Calculated properties

Compound, Symmetry, System, Functional, Remark, Result
MgScHf, "P3m1, #156", -, PBEsol, -, "resistivity times mean free path, ρλ (mean over directions) 20.00 10⁻¹⁶ Ω m²; resistivity times mean free path, ρλ (in the basal plane) 17.03 10⁻¹⁶ Ω m²; resistivity times mean free path, ρλ (along c) 30.71 10⁻¹⁶ Ω m²; Poisson's ratio (Hill average) 0.262; longitudinal speed of sound in a polycrystal 4.271 km/s; transverse speed of sound in a polycrystal 2.425 km/s"
Rh2PtIn, P4/mmm, -, PBEsol, -, "resistivity times mean free path, ρλ (mean over directions) 8.448 10⁻¹⁶ Ω m²; resistivity times mean free path, ρλ (in the basal plane) 8.640 10⁻¹⁶ Ω m²; resistivity times mean free path, ρλ (along c) 8.090 10⁻¹⁶ Ω m²; Poisson's ratio (Hill average) 0.335; longitudinal speed of sound in a polycrystal 4.886 km/s; transverse speed of sound in a polycrystal 2.436 km/s"
CaHfNi2, P4/mmm, -, PBEsol, -, "resistivity times mean free path, ρλ (mean over directions) 11.84 10⁻¹⁶ Ω m²; resistivity times mean free path, ρλ (in the basal plane) 10.88 10⁻¹⁶ Ω m²; resistivity times mean free path, ρλ (along c) 14.39 10⁻¹⁶ Ω m²; Poisson's ratio (Hill average) 0.292; longitudinal speed of sound in a polycrystal 4.213 km/s; transverse speed of sound in a polycrystal 2.284 km/s"
YZrO2, P4/mmm, -, PBEsol, -, "resistivity times mean free path, ρλ (mean over directions) 7.469 10⁻¹⁶ Ω m²; resistivity times mean free path, ρλ (in the basal plane) 7.170 10⁻¹⁶ Ω m²; resistivity times mean free path, ρλ (along c) 8.152 10⁻¹⁶ Ω m²; Poisson's ratio (Hill average) 0.356"
RuPdGe2, "P4/mmm, #123", -, PBEsol, -, "resistivity times mean free path, ρλ (mean over directions) 10.59 10⁻¹⁶ Ω m²; resistivity times mean free path, ρλ (in the basal plane) 10.81 10⁻¹⁶ Ω m²; resistivity times mean free path, ρλ (along c) 10.18 10⁻¹⁶ Ω m²; Poisson's ratio (Hill average) 0.393; longitudinal speed of sound in a polycrystal 4.845 km/s; transverse speed of sound in a polycrystal 2.036 km/s"
Sc2VZnN, "P4/mmm, #123", -, r²SCAN, -, "resistivity times mean free path, ρλ (mean over directions) 26.81 10⁻¹⁶ Ω m²; resistivity times mean free path, ρλ (in the basal plane) 34.52 10⁻¹⁶ Ω m²; resistivity times mean free path, ρλ (along c) 18.54 10⁻¹⁶ Ω m²"
TiHfSb, "I4mm, #107", -, PBEsol, -, "resistivity times mean free path, ρλ (mean over directions) 13.59 10⁻¹⁶ Ω m²; resistivity times mean free path, ρλ (in the basal plane) 18.72 10⁻¹⁶ Ω m²; resistivity times mean free path, ρλ (along c) 8.779 10⁻¹⁶ Ω m²; Poisson's ratio (Hill average) 0.275; longitudinal speed of sound in a polycrystal 4.622 km/s; transverse speed of sound in a polycrystal 2.574 km/s"
LaScZn2, "P4/mmm, #123", -, PBEsol, -, "resistivity times mean free path, ρλ (mean over directions) 11.88 10⁻¹⁶ Ω m²; resistivity times mean free path, ρλ (in the basal plane) 9.982 10⁻¹⁶ Ω m²; resistivity times mean free path, ρλ (along c) 19.15 10⁻¹⁶ Ω m²; Poisson's ratio (Hill average) 0.308"
TaIr2Cu, "P4/mmm, #123", -, PBEsol, -, "resistivity times mean free path, ρλ (mean over directions) 25.82 10⁻¹⁶ Ω m²; resistivity times mean free path, ρλ (in the basal plane) 24.53 10⁻¹⁶ Ω m²; resistivity times mean free path, ρλ (along c) 28.83 10⁻¹⁶ Ω m²; Poisson's ratio (Hill average) 0.305; longitudinal speed of sound in a polycrystal 5.033 km/s; transverse speed of sound in a polycrystal 2.663 km/s"
CaLa2Ga, "P4mm, #99", -, PBEsol, -, "resistivity times mean free path, ρλ (mean over directions) 16.41 10⁻¹⁶ Ω m²; resistivity times mean free path, ρλ (in the basal plane) 14.12 10⁻¹⁶ Ω m²; resistivity times mean free path, ρλ (along c) 24.24 10⁻¹⁶ Ω m²; Poisson's ratio (Hill average) 0.248; longitudinal speed of sound in a polycrystal 3.155 km/s; transverse speed of sound in a polycrystal 1.827 km/s"
Hf2ZnCu, "P4/mmm, #123", -, PBEsol, -, "resistivity times mean free path, ρλ (mean over directions) 11.12 10⁻¹⁶ Ω m²; resistivity times mean free path, ρλ (in the basal plane) 10.76 10⁻¹⁶ Ω m²; resistivity times mean free path, ρλ (along c) 11.91 10⁻¹⁶ Ω m²; Poisson's ratio (Hill average) 0.380; longitudinal speed of sound in a polycrystal 3.864 km/s; transverse speed of sound in a polycrystal 1.702 km/s"
Y2NO, "R-3m, #166", -, PBEsol, -, "resistivity times mean free path, ρλ (mean over directions) 12.51 10⁻¹⁶ Ω m²; resistivity times mean free path, ρλ (in the basal plane) 12.10 10⁻¹⁶ Ω m²; resistivity times mean free path, ρλ (along c) 13.42 10⁻¹⁶ Ω m²; Poisson's ratio (Hill average) 0.223; longitudinal speed of sound in a polycrystal 7.145 km/s; transverse speed of sound in a polycrystal 4.264 km/s"
CuZn2Si, Pmm2, -, PBEsol, doubtful, "resistivity times mean free path, ρλ (mean over directions) 8.131 10⁻¹⁶ Ω m²"
CoB, P63/mmc, on the lattice of IrB, r²SCAN, -, "resistivity times mean free path, ρλ (mean over directions) 18.36 10⁻¹⁶ Ω m²; resistivity times mean free path, ρλ (in the basal plane) 25.44 10⁻¹⁶ Ω m²; resistivity times mean free path, ρλ (along c) 11.79 10⁻¹⁶ Ω m²"
CdVPd2, P4/mmm, -, PBEsol, -, "resistivity times mean free path, ρλ (mean over directions) 9.706 10⁻¹⁶ Ω m²; resistivity times mean free path, ρλ (in the basal plane) 9.424 10⁻¹⁶ Ω m²; resistivity times mean free path, ρλ (along c) 10.32 10⁻¹⁶ Ω m²; Poisson's ratio (Hill average) 0.318; longitudinal speed of sound in a polycrystal 5.035 km/s; transverse speed of sound in a polycrystal 2.602 km/s"
MgSc2C, "R-3m, #166", -, PBEsol, -, "resistivity times mean free path, ρλ (mean over directions) 16.68 10⁻¹⁶ Ω m²; resistivity times mean free path, ρλ (in the basal plane) 11.55 10⁻¹⁶ Ω m²; resistivity times mean free path, ρλ (along c) 147.7 10⁻¹⁶ Ω m²; Poisson's ratio (Hill average) 0.249; longitudinal speed of sound in a polycrystal 6.523 km/s; transverse speed of sound in a polycrystal 3.769 km/s"